{"formula": "Cu₂As₂O₇", "sg": "#12", "xc": "r²SCAN shifted to the HSE06 gap", "refractive index n (λ → ∞)": 1.84, "electronic contribution to the dielectric constant": 3.38, "index of refraction at 589 nm": 1.88, "long-wavelength birefringence": 0.176, "birefringence (λ = 589 nm)": 0.202, "V-number": 28}
{"formula": "Cs₂MgCd₂Te₄", "sg": "#12", "xc": "r²SCAN+rVV10 shifted to the HSE06 gap", "calculated offset of the absorption onset above the band gap [eV]": 0.08, "photon energy at which the direct absorption coefficient reaches 10 μm⁻¹ [eV]": 3.46, "absorption coefficient at 589 nm from direct transitions [per μm]": 0.00, "η_max of an ideal 0.5 μm thick solar cell (direct transitions only) [%]": 11.1}
{"formula": "MgPd₃Al₉", "sg": "#12", "xc": "r²SCAN", "reflectivity (450 nm) [%]": 69, "reflectivity (550 nm) [%]": 67, "reflectivity (633 nm) [%]": 67, "reflectivity (650 nm) [%]": 67}
{"formula": "CoNiZnGe", "sg": "#216", "xc": "r²SCAN", "magnetic moment per atom [μB/atom]": 0.36}
{"formula": "V₈MoRu₂", "sg": "#12", "xc": "r²SCAN", "resistivity × MFP, worst axis [×10⁻¹⁶ Ω m²]": 11.7}
{"formula": "Pd₂Pt₆Zn", "sg": "#136", "xc": "r²SCAN", "Bader volume averaged over Pd sites [Å^3]": 14.0, "Bader volume averaged over Pt sites [Å^3]": 16.1, "Bader volume averaged over Zn sites [Å^3]": 10.0}
{"formula": "ScI₂Br", "sg": "#71", "xc": "r²SCAN+rVV10", "electron effective mass along a [m_0]": 0.37, "electron effective mass along c [m_0]": 3.5, "electron effective mass along the b axis [m_0]": 7.2}
{"formula": "C4H7CdIN2OS2", "sg": "P21/c", "xc": "r²SCAN+rVV10", "Bader volume averaged over I sites [Å^3]": 46.9}
{"formula": "HfTiSn", "sg": "#189", "xc": "r²SCAN", "calculated band gap [eV]": 0.00}
{"formula": "ZrTiSbP", "sg": "P-3m1", "xc": "r²SCAN", "density of states at the Fermi level [per eV per atom]": 0.30}
{"formula": "UV2Se6", "sg": "C2/m", "xc": "r²SCAN+rVV10", "Bader volume averaged over U sites [Å^3]": 19.2, "Bader volume averaged over V sites [Å^3]": 10.4, "Bader volume averaged over Se sites [Å^3]": 30.0}
{"formula": "KNiPO4·H2O", "sg": "Pmn21", "xc": "r²SCAN+U", "Bader volume averaged over K sites [Å^3]": 19.5, "Bader volume averaged over Ni sites [Å^3]": 8.9, "Bader volume averaged over H sites [Å^3]": 1.6, "Bader volume averaged over P sites [Å^3]": 2.8, "Bader volume averaged over O sites [Å^3]": 14.6}